{"compound": "MgV₂O₆", "space_group": "C2/m", "system": "-0.8% biaxial strain in the (010) plane", "method": "r²SCANh", "calculated energy gap [eV]": 4.00}